First-principles data

[r²SCAN+rVV10] Y₂MnAsO₈ [I4̄m2] (remark: doubtful): CBM effective mass = 2.43 mₑ
[BLYP] CaMg₈Y₃ [P3m1]: D(E) averaged from about 0.4 eV below to about 0.4 eV above EF = 1.000 states/eV per atom